DFT results

DFT (LDA) run on tetragonal (P42/nmc) HfO₂ doped with Sr on 3.12% of the cation sites, with compensating vacancies on 1.56% and uncompensated vacancies on 3.12% of the O sites, σ = 0, single SQS configuration, Hf₃₁SrO₆₁ (remark: the same calculation in r2SCAN+rVV10 missed its lab check; the tetragonal cell is distorted, and is tetragonal only on average) finished: energy relative to the polar Pca21 phase = 30.0 meV per formula unit
transition-state theory with Eckart tunneling on PBE0-D3(BJ)//ωB97X-D3(BJ) run on homogeneous gas-phase protolytic reaction between TaCl₅ and HBr producing TaBrCl₄ and HCl (remark: the same calculation in ωB97M-V missed its lab check on rates) finished: log10 of the rate constant in cm³ molecule⁻¹ s⁻¹ (100 °C, high-pressure limit) = -14.5, log10 of the rate constant in cm³ molecule⁻¹ s⁻¹ (200 °C, high-pressure limit) = -14.2, log10 of the rate constant in cm³ molecule⁻¹ s⁻¹ (300 °C, high-pressure limit) = -14.0, log10 of the rate constant in cm³ molecule⁻¹ s⁻¹ (400 °C, high-pressure limit) = -13.8
HSE06 ΔSCF on r2SCAN+rVV10 geometries run on AlN(10-10), with one NH2 on each top Al and one H on each top N, In atom (bonded to 3 C, and to N of the surface) of intact adsorbed InMe3, coverage 1.08 per nm² (remark: its lab check passed, but had no case like this; its calibration, in a metal, may not carry over) finished: core-level In 3d5/2 binding energy (from the vacuum level of the adsorbate-free surface, calibrated to one measured line) = 447.86 eV
rev-vdW-DF2 run on clean Rh(111), band of the symmetric Hf-Cl stretch of Cl bonded to Hf and Rh (one mode per cell) at the reacting site after the step HfCl4 → HfCl3* + Cl*, cell area 1.0 nm² (remark: such values missed their lab check in r2SCAN+rVV10; the product may have lower forms) finished: harmonic wavenumber = 306 cm-1
HSE06-D3(BJ) on r2SCAN+rVV10 geometries run on SnS₂-supported ZrSSe layer (S-Zr-Se upward) in AbC BaC registry, site letters run upward, cations lowercase and anions uppercase, layers constrained to equal in-plane lattice constants (remark: not checked against measurements; sensitive to the layer spacing, which this method didn't relax) finished: energy relative to AbC AcB stacking = -18.13 meV per unit cell
r2SCAN molecular dynamics run on monolayer of WSe2, one impact of a neutral 15 eV Ar atom, incident along the normal, on a line that passes 0.51 Å from Se at the top and 1.48 Å from W 1.7 Å below the top, slab at 0 K (remark: not checked against measurements; one trajectory, not a mean) finished: kinetic energy of the reflected Ar = 4.50 eV, share of its energy that the reflected Ar keeps = 30.0 %, exit angle of the reflected Ar (from the normal) = 33 degrees, scattering angle of the reflected Ar (from its incident direction) = 147 degrees
HSE06 ΔSCF on r2SCAN+rVV10 geometries run on bare monoclinic HfO2(001), Cl atom (bonded to Zr, and to 2 Hf of the surface) of intact adsorbed ZrCl4, coverage 0.95 per nm² (remark: not checked against measurements; the surface is metastable, as it has a lower form; partly dissociated, with a bond stretched by over 18%; a bond of the surface opens) finished: core-level Cl 2p3/2 binding-energy shift (relative to Cl bonded to Zr in gaseous ZrCl4) = -0.97 eV
HSE06-D3(BJ)//r2SCAN+rVV10 with a ωB97M-V cluster correction run on Si(100)-(2×1), with one F on each dimer atom, etch step (*Si)2(*SiF)SiF + F(g) → (*Si)(*SiF)SiF2 + *Si• (F• breaking the Si-Si back bond), 1.18 nm² cell (remark: not checked against measurements; the path was followed in a higher electronic state) finished: reaction energy (from the separated reactants to the product) = -3.59 eV